Calculated properties

| formula | space group | case | theory | direction-averaged lattice thermal conductivity at 300 K from the phonon BTE with a machine-learning interatomic potential [W/mK] | κ_L along the highest-κ_L direction (BTE, MLIP, 300 K) [W/mK] | LTC in the most thermally resistive direction at 300 K from the phonon Boltzmann equation with MLIP force constants [W/mK] | anisotropy factor κ_lat(max)/κ_lat(min) at T = 300 K from the BTE with MLIP force constants | average isotopically pure lattice thermal conductivity at 300 K (BTE, machine-learning potential) [W/mK] | average phonon linewidth-to-frequency ratio at 300 K from the Boltzmann transport equation with a machine-learned interatomic potential [%] |
|---|---|---|---|---|---|---|---|---|---|
| Cs2NaAlBi2 | Ibam, orthorhombic | temperature: 300 | Boltzmann equation in PET-MAD, on a structure that the potential relaxed and DFT didn't | 0.90 | 1.50 | 0.42 | 3.57 | 0.90 | 1.85 |
| ScS2 | P-1, triclinic | temperature: 300 | Boltzmann equation in PET-MAD, on a structure that the potential relaxed and DFT didn't | 4.19 | 5.40 | 3.19 | 1.69 | 4.20 | 2.03 |
| NiAs2O6 | P-31m, trigonal | temperature: 300 | Boltzmann equation in PET-OMat, on a structure that the potential relaxed and DFT didn't | 16.34 | 18.99 | 11.04 | 1.72 | 16.48 | 1.03 |
| BaFe2Ir2Sb12 | C2/m, monoclinic | temperature: 300, grain: 50 | Boltzmann equation in PET-MAD, on a structure that the potential relaxed and DFT didn't | 9.62 | 9.76 | 9.51 | 1.03 | 9.68 | 0.52 |
| BaHgAuAlTe4 | P31, trigonal | temperature: 300 | Boltzmann equation in PET-MAD, on a structure that the potential relaxed and DFT didn't | 0.32 | 0.36 | 0.24 | 1.50 | 0.32 | 4.10 |
| FeB2P3O12 | C2, monoclinic | temperature: 300 | Boltzmann equation in PET-OMat, on a structure that the potential relaxed and DFT didn't | 4.49 | 6.89 | 2.81 | 2.45 | 4.50 | 2.21 |
| LuCu2ScO4 | R-3m, rhombohedral | temperature: 300 | Boltzmann equation in PET-MAD, on a structure that the potential relaxed and DFT didn't | 13.20 | 13.35 | 12.88 | 1.04 | 13.40 | 1.55 |
| TiAgIn | F-43m, cubic | temperature: 300 | Boltzmann equation in PET-MAD, on a structure that the potential relaxed and DFT didn't | 6.08 | 6.08 | 6.08 | 1.00 | 6.11 | 1.50 |
| CeHf7O16 | P2, monoclinic | temperature: 300 | Boltzmann equation in PET-OMat, on a structure that the potential relaxed and DFT didn't | 5.87 | 6.63 | 4.59 | 1.44 | 5.89 | 1.84 |
| Cd2Ge3TeS5 | Cc, monoclinic | temperature: 300 | Boltzmann equation in PET-MAD, on a structure that the potential relaxed and DFT didn't | 0.50 | 0.62 | 0.43 | 1.46 | 0.50 | 5.02 |
| ZnAl4S7 | C2, monoclinic | temperature: 300 | Boltzmann equation in PET-MAD, on a structure that the potential relaxed and DFT didn't | 10.73 | 12.29 | 9.58 | 1.28 | 10.99 | 0.77 |
| Zn2NI | Pna21 | temperature: 300 | Boltzmann equation in PET-MAD, on a structure that the potential relaxed and DFT didn't | 1.43 | 1.62 | 1.25 | 1.30 | 1.54 | 7.08 |
| CrBO3 | R-3c | temperature: 300 | Boltzmann equation in PET-OMat, on a structure that the potential relaxed and DFT didn't | 49.17 | 49.57 | 48.39 | 1.02 | 50.26 | 0.51 |
| Mg13Se7S6 | R-3 | temperature: 300 | Boltzmann equation in PET-MAD, on a structure that the potential relaxed and DFT didn't | 2.81 | 3.09 | 2.67 | 1.16 | 2.84 | 2.93 |
| Pb2GeTa4O13 | P1 | temperature: 300 | Boltzmann equation in PET-MAD, on a structure that the potential relaxed and DFT didn't | 1.64 | 1.89 | 1.41 | 1.34 | 1.65 | 3.34 |
| CaV2O5 | Pmmn, orthorhombic | temperature: 300 | Boltzmann equation in PET-OMat, on a structure that the potential relaxed and DFT didn't | 3.92 | 4.99 | 2.68 | 1.86 | 3.94 | 2.38 |